rhombohedral zinc indium sulfide (R3m, rhombohedral); r2SCAN+rVV10; formation energy -0.8 eV/atom
chalcopyrite CuBSe2; r2SCAN meta-GGA; volume 17 Å³/atom
YTiSi (P4/nmm, tetragonal); r2SCAN meta-GGA; magnetic moment 0.1 μB/atom
rock-salt scandium monosulfide; r2SCAN meta-GGA; magnetic moment 0.0 μB/atom
Pd(100)|NiO|NiO|MgO at −0.7% strain; VASP (PBE+U); work function 3.46 eV; ordering energy 71.9 meV; work of separation 0.779 J/m²
Ti3Ge3Sb2S (P2_1/m, monoclinic), (001) surface; r2SCAN meta-GGA; work function 5.0 eV
BaPdP (P2_1/c, monoclinic); r2SCAN meta-GGA; density 6.02 g/cm³; energy above competing phases -80 meV/atom; cohesive energy 4.28 eV/atom
Sc3BBi (Pm-3m); r2SCAN+rVV10; formation energy -0.7 eV/atom
HfO2: the (−111) surface of monoclinic HfO2 with 1 O and 4 H added, structure f5702d; r2SCAN meta-GGA; energy from the start -2.44 eV
GeAs2Te4 (R-3m, rhombohedral); r2SCAN+rVV10; volume 27 Å³/atom
F|Ge2|Br at +1.5% strain with 12.5×10¹² electrons per cm²; r2SCAN meta-GGA; Stark shift of the gap -13 meV
GaAs: GaAs with 3 As added, in charge state −1, structure efc6e0; r2SCAN meta-GGA; energy from the start 0.12 eV